formula; space group; case; method; remark; result
PdCo₂; P3̄m1; (112̄0) surface plane, 6.4 Å film; DFT (PBEsol); -; "electronic DOS in a window of about ±0.2 eV centered on the Fermi energy 1.023 states/eV per atom; spin polarization ratio near the Fermi energy -61.87 %; largest on-site spin moment 1.896 μ_B"
CrB-type CaSi; -; (0 0 1) surface plane, 7.8 Å film; PW91; -; electronic DOS in a window of about ±0.2 eV centered on the Fermi energy 0.492 states/eV per atom
CuRu₂Ti; P4/mmm; (1 1 0) surface plane, 6.5 Å film; r2SCAN meta-GGA; -; electronic DOS in a window of about ±0.2 eV centered on the Fermi energy 1.075 states/eV per atom
hcp Ru; P63/mmc; (10-10) surface, 7.1 Å film; PW91; -; electronic DOS in a window of about ±0.2 eV centered on the Fermi energy 1.428 states/eV per atom
SrAl4; I4/mmm; (100) surface, 6.6 Å film; PBE+D3; doubtful; electronic DOS in a window of about ±0.2 eV centered on the Fermi energy 0.555 states/eV per atom
face-centered cubic Co; -; (1 1 1) surface plane, 10.2 Å film; optB88-vdW; -; "electronic DOS in a window of about ±0.2 eV centered on the Fermi energy 1.180 states/eV per atom; spin polarization ratio near the Fermi energy -73.92 %; largest on-site spin moment 1.687 μ_B"
ordered Ta₀.₅Nb₀.₅Ru; P4/mmm; (1 1 0) surface plane, 4.3 Å film; DFT (PBEsol); -; electronic DOS in a window of about ±0.2 eV centered on the Fermi energy 0.988 states/eV per atom
PtSrSi; P2₁3; (0 0 1) surface plane, 13.1 Å film; DFT (PBEsol); -; electronic DOS in a window of about ±0.2 eV centered on the Fermi energy 0.456 states/eV per atom
WTiO₄; I4̄m2; (1 0 0) surface plane, 7.8 Å film; DFT (PBEsol); -; electronic DOS in a window of about ±0.2 eV centered on the Fermi energy 0.131 states/eV per atom
hexagonal close-packed Na; -; -; RPBE; -; "electronic DOS in a window of about ±0.2 eV centered on the Fermi energy 0.462 states/eV per atom; mean Fermi velocity ⟨vF⟩ 10.54 10⁵ m/s"
rock-salt YS; Fm-3m; -; DFT-LDA; -; "electronic DOS in a window of about ±0.2 eV centered on the Fermi energy 0.456 states/eV per atom; mean Fermi velocity ⟨vF⟩ 8.716 10⁵ m/s"
AlZr₃; P6₃/mmc; (0001) surface plane, 10.0 Å film; AM05; -; electronic DOS in a window of about ±0.2 eV centered on the Fermi energy 1.494 states/eV per atom
NbVSe₄; Cmmm; (1 0 0) surface plane, 8.7 Å film; DFT (PBEsol); -; "electronic DOS in a window of about ±0.2 eV centered on the Fermi energy 0.490 states/eV per atom; spin polarization ratio near the Fermi energy 22.29 %; largest on-site spin moment 1.184 μ_B"
CdZn; -; (11-20) film, about 9 Å thick, with In for the outermost Cd; rSCAN; -; electronic DOS in a window of about ±0.2 eV centered on the Fermi energy 0.316 states/eV per atom
rock-salt HfN; Fm3̄m; -; r2SCAN meta-GGA; -; "electronic DOS in a window of about ±0.2 eV centered on the Fermi energy 0.302 states/eV per atom; mean Fermi velocity ⟨vF⟩ 11.02 10⁵ m/s"
MoTi₅N₆; C2/m; (1 0 0) surface plane, 4.5 Å film; DFT (PBEsol); -; electronic DOS in a window of about ±0.2 eV centered on the Fermi energy 0.733 states/eV per atom